1. Lu$_{2}$MgSn$_{2}$ in I4/mmm: r²SCAN volume per atom 26 Å^3/atom